r²SCAN+rVV10 predicts that the reaction Si2H6(g) → SiH3* + SiH3* (dissociative adsorption; SiH3 goes to the N atom and SiH3 to the Al atom) at two bonded surface atoms (bare Al and bare N) on clean AlN(10-10) surface (slab area 1.23 nm² per cell) (remark: other bonds change too; charges from the smooth valence density) has a Bader charge of the reacting Al atom at the transition state of 2.37 e and a Bader charge of the reacting N atom at the transition state of -2.41 e.
r²SCAN+rVV10 gives the reaction O-AlMeCl* + H2O → O-AlCl(OH)* + CH4 (co-reactant's ligand exchange; following O-H* + AlMe2Cl → O-AlMeCl* + CH4; the grafted Al is bonded to one O and one OH of the surface) on hydroxylated monoclinic HfO2(-111) surface with terminal and bridging OH densities of 2.3 and 2.3 nm⁻², respectively (periodic surface cell, 1.31 nm²) a Bader charge of the reacting Al atom at the transition state of 2.55 e, a Bader charge of the reacting C atom at the transition state of -0.67 e, a Bader charge of the reacting O atom at the transition state of -1.31 e and a Bader charge of the reacting H atom at the transition state of 0.47 e.